[HSE12] orthorhombic Sc5Si2Te2 in Cmce, no. 64, (1 1 0)-oriented surface, slab thickness = 12.9 Å: vacuum work function = 3.87 eV
[optB88-vdW] tetragonal Al2Pt5Y in I4/mmm, no. 139, (1 0 0)-oriented surface, slab thickness = 8.1 Å: vacuum work function = 4.60 eV
[HSE06] tetragonal InPt2Mg in I4/mmm, no. 139, (1 0 0)-oriented surface, slab thickness = 10.4 Å: vacuum work function = 4.09 eV
[PBEsol] rhombohedral ZnRh2Ba in R-3m, no. 166, (11-20)-oriented surface, slab thickness = 11.1 Å: vacuum work function = 3.44 eV
[r2SCAN] Sc4Ir2Pt in R-3m, (10-11) surface, 11.5 Å film: vacuum work function = 2.96 eV
[r2SCAN] Ca2Pt2In in C2/c, (100) surface, 19.3 Å film: vacuum work function = 3.26 eV
[r2SCAN+SOC] hexagonal MoSc6As2 in P-62m, no. 189, (10-10)-oriented surface, slab thickness = 18.8 Å: vacuum work function = 2.80 eV
[r2SCAN] Mn2HfP2, (100)-oriented slab, ~8 Å thick, indexed on the ordered crystal's axes, outermost Mn replaced by Re: vacuum work function = 4.66 eV